Within PBEsol, a palladium atom occupying a nickel lattice site in Y2NiAl4Si2 (C2/m, No. 12) (1-in-4 replacement) is found to have a near-Fermi-level density of states (DOS, window half-width ≈ 0.4 eV) of 0.326 states/eV per atom.
Within PBEsol, a neutral vacancy on the molybdenum sublattice (next to 5 Mo and 3 V) in VMo6 (R-3m, No. 166) (28-atom simulation cell) is found to have a near-Fermi-level density of states (DOS, window half-width ≈ 0.4 eV) of 0.686 states/eV per atom.
Within r2SCAN, Mg3Pd4In2 (P-3m1, No. 164) is found to have a near-Fermi-level density of states (DOS, window half-width ≈ 0.4 eV) of 0.355 states/eV per atom.
Within GFN1-xTB (tight binding), a neutral molybdenum-on-niobium antisite defect (site 2 of 2) in TaNb2MoS8 (Pmm2, No. 25) (24-atom simulation cell) is found to have a near-Fermi-level density of states (DOS, window half-width ≈ 0.4 eV) of 0.631 states/eV per atom.
Within r2SCAN, a neutral nickel-on-zirconium antisite defect in ZrFeNiSi2 (I-4m2, No. 119) (25-atom simulation cell) is found to have a near-Fermi-level density of states (DOS, window half-width ≈ 0.4 eV) of 0.572 states/eV per atom.
Within GFN1-xTB (tight binding), P substituting for C (next to 3 Si and 1 W) in WSi5C6 (P2) (1 in 12) is found to have a near-Fermi-level density of states (DOS, window half-width ≈ 0.4 eV) of 0.397 states/eV per atom.
Within AM05, V2AlC MAX phase (P63/mmc, No. 194) is found to have a near-Fermi-level density of states (DOS, window half-width ≈ 0.4 eV) of 0.545 states/eV per atom.
A neutral phosphorus-on-arsenic antisite defect in Y4AsP2 (P21/m, No. 11) (28-atom simulation cell) was studied in r²SCAN+SOC, where its near-Fermi-level density of states (DOS, window half-width ≈ 0.4 eV) equals 0.545 states/eV per atom.
Mo (Im-3m, No. 229) was studied in AM05, where its near-Fermi-level density of states (DOS, window half-width ≈ 0.4 eV) equals 0.633 states/eV per atom.
Within PBEsol+SOC, Pu2Ir3Rh3B4 (P6/mmm, No. 191) is found to have a near-Fermi-level density of states (DOS, window half-width ≈ 0.4 eV) of 0.854 states/eV per atom, a highest spin moment of any atom of 4.794 μ_B and a largest magnitude of the atomic orbital moment μL of 3.032 μ_B.
Within rev-vdW-DF2, CdSn2Se2S (I4/mmm) is found to have a near-Fermi-level density of states (DOS, window half-width ≈ 0.4 eV) of 0.106 states/eV per atom and a mixing enthalpy with respect to I4/mmm CdSn2S3 and I4/mmm CdSn2Se3 of 7.958 meV per atom.
Fe3Ni4Pd (Cmmm, No. 65) was studied in LAK, where its near-Fermi-level density of states (DOS, window half-width ≈ 0.4 eV) equals 0.541 states/eV per atom, its spin polarization P close to the Fermi level equals -55.69 % and its highest spin moment of any atom equals 3.161 μ_B.
A neutral native platinum interstitial in Ba2Pt6GaGe (R-3m, No. 166) (30-atom simulation cell) was studied in HSE06, where its near-Fermi-level density of states (DOS, window half-width ≈ 0.4 eV) equals 0.309 states/eV per atom.
Within r2SCAN, CaMg14Zr (P4/mmm, No. 123) is found to have a near-Fermi-level density of states (DOS, window half-width ≈ 0.4 eV) of 0.542 states/eV per atom.
Within r²SCAN+rVV10, a neutral vacancy on the lutetium sublattice in LuCu2O4 (I41/a, No. 88) (28-atom simulation cell) is found to have a near-Fermi-level density of states (DOS, window half-width ≈ 0.4 eV) of 0.285 states/eV per atom, a spin polarization P close to the Fermi level of 18.84 %, a M_tot per cell of 0.598 μ_B and a highest spin moment of any atom of 0.118 μ_B.
A gallium atom occupying a tin lattice site (site 1 of 2) in La12InSn3 (P4/mmm, No. 123) (1-in-6 replacement) was studied in PBEsol, where its near-Fermi-level density of states (DOS, window half-width ≈ 0.4 eV) equals 1.173 states/eV per atom.